Computed values

HSE run on Fe2O(PO4) in #109 finished: formation energy = -2.06 eV atom⁻¹